Computed values

r2SCAN+rVV10 gives the reaction Si-O + HF → Si-F + H-O of one molecule with one Si-O bond in a-SiOₓ (x = 1.75, Si$_{40}$O$_{70}$ model) (TS structure for a 1.62 Å scissile bond chosen as representative, where the attacked silicon has 4 O ligands and the leaving oxygen binds 2 Si at 135° to the bond) (remark: the glass is a bond-switching model; the attacked bond doesn't fully break; a higher saddle may lie on the way) a QTAIM charge of the attacked Si center of 3.26 e, a Bader effective charge of the departing O atom of -1.54 e, a net atomic charge of the molecule's F from Bader analysis of -0.82 e and a Bader charge of the transferred hydrogen of 0.68 e.

r2SCAN-D4//ωB97X-D3(BJ) predicts that the gas-phase ion-pair dissociation e⁻ + AlFBr → AlBr⁺ + F⁻ + e⁻ (remark: not checked against measurements) has a thermochemical threshold at 0 K of 10.44 eV.

r2SCAN ΔSCF predicts that an O atom (neighbours Ga at 1.92 Å (which has 5 O), In at 2.08 Å (4 O), In at 2.10 Å (4 O); 2.61 Å from the defect) at interstitial H (charge -1; as H on metal; nearest metals Zn at 1.6 Å, In at 2.1 Å, Zn at 2.1 Å, Ga at 3.0 Å and In at 3.2 Å) in a-InGaZnO$_{4}$ (low density, 4.75 g/cc) (remark: not checked against measurements; a learned potential made the glass; usually not the lowest form at this charge; without the cell's charged background, about 0.2 eV higher per unit of positive charge) has an O 1s core-level binding energy shift relative to the O average in the defect-free film of -0.34 eV.

ωB97M-V//r2SCAN+rVV10 predicts that the ligand transfer F* + SiCl4 → Cl* + SiFCl3, which hands Cl to a top Al atom (originally bonded to 3 O and 3 F; already with 1 Cl in place of as many F) on fluorinated α-Al$_{2}$O$_{3}$(0001), θ(F) = 15.3 nm⁻² (1.37 nm^2 surface supercell) (remark: not checked against measurements) has a reactant adsorption energy before reaction (negative means binding) of -0.35 eV and a reaction energy from the separated reactants to the separated products, in the surface's lowest form found of 0.73 eV.

r²SCAN gives O interstitial near the amorphous Al$_{2}$O$_{3}$/amorphous InGaZn$_{4}$O$_{7}$ interface (host a-InGaZn$_{4}$O$_{7}$, depth from interface 2: 2.5 Å, bonded neighbors: 3 In at q = 0, 3 In at q = -2) (remark: one site in one model; the glass itself may hold the carrier; includes a wider rearrangement of the stack; the defect moves or rebonds away from this site; not converged with the cell's size; the same calculation in HSE06 missed its lab check) a (0/-2) charge transition level above the VBM of amorphous InGaZn$_{4}$O$_{7}$ of 0.90 eV.

r²SCAN gives an ordered alloy with Si on 1 of 8 Al sites in AlN (P6$_{3}$mc) (wurtzite-type, uncharged Al$_{7}$SiN$_{8}$ cell in space group P3m1, [0001] tensile loading with all other stresses relaxed to zero) (remark: run without spin, though a magnetic state lies lower at the highest stress) a transverse strain along [2$\bar{1}$$\bar{1}$0] at 1% tensile strain of -0.2 %, a transverse strain along [2$\bar{1}$$\bar{1}$0] at 2.5% tensile strain of -0.6 %, a transverse strain along [2$\bar{1}$$\bar{1}$0] at 5% tensile strain of -1.0 %, a transverse strain along [2$\bar{1}$$\bar{1}$0] at 7.5% tensile strain of -1.4 %, a transverse strain along [2$\bar{1}$$\bar{1}$0] at 10% tensile strain of -1.6 % and a transverse strain along [2$\bar{1}$$\bar{1}$0] at 12.5% tensile strain of -1.8 %.

HSE06 on r2SCAN+rVV10 geometries predicts that wurtzite LiI, 180° domain wall, (11$\bar{2}$0) wall plane ({11-20} inversion domain boundary, biaxially strained by -3% in the plane normal to [0001]) (remark: not checked against measurements) has a domain wall energy per unit area of 33.5 mJ/m² and an areal energy barrier for rigid domain-wall motion by one step of 36.9 mJ/m².

HSE06-D3(BJ)//r2SCAN+rVV10 predicts that the reaction Si-H* + SiMe3(NMe2) → Si-SiMe3* + HNMe2 (ligand exchange on a hydrogen-ended surface) on Si(110) saturated with one H on every outermost Si atom (periodic surface cell, 1.25 nm²) (remark: not checked against measurements) has a forward reaction barrier from the adsorbed state of 1.55 eV, a ΔE‡ measured from the infinitely separated reactants of 1.04 eV, an activation energy of the reverse reaction starting from the adsorbed products of 1.26 eV and an overall activation energy, largest rise from any state to a later one, with desorption included of 1.55 eV.

harmonic transition-state theory on rev-vdW-DF2 predicts that the CoSi$_{2}$(110) surface reaction SiCl$_{2}$N(C(CH$_{3}$)(NCH(CH$_{3}$)$_{2}$))(CH(CH$_{3}$)$_{2}$) → iPr-amd + SiCl$_{2}$ (Co/Si termination, all species adsorbed) (iPr-amd: N,N'-diisopropylacetamidinate) (remark: this method missed its lab check on barriers) has a log10 k$_{fwd}$ (s⁻¹) at 200 °C of 9.9, a log10 k$_{fwd}$ (s⁻¹) at 300 °C of 10.5, a log10 k$_{fwd}$ (s⁻¹) at 400 °C of 11.0 and a log₁₀(k_−1/s⁻¹), reverse step, per site with θ = 1 for each reacting adsorbate, T = 300 °C of 5.4.

r2SCAN+rVV10 on rev-vdW-DF2 geometries predicts that an ordered monolayer of the sulfonic acid C10H5F17O3S (R-SO3H → RSO3* + ½ H2, R = 1H,1H,2H,2H-perfluorodecyl) on bare (110)-oriented tungsten surface (remark: this kind of calculation missed its lab check) has a grafting density σ with minimum energy per molecule (σ = 2.36, 2.83 or 3.54) of 3.54 molecules/nm².

r2SCAN+rVV10 predicts that one nitrogen atom on free-standing single-layer hexagonal BN containing a single boron vacancy (at the TS for diffusion through the layer) (remark: changing places with one of the sheet's atoms may be far easier) has a total magnetic moment of 0.00 Bohr magnetons.

ωB97M-V//ωB97X-D3(BJ) gives gaseous PtF2⁺ (quartet, cation of: platinum difluoride) (remark: the doublet is spin-contaminated, so the true gap may differ much) a ΔE$_{elec}$ (doublet − quartet) of 0.36 eV.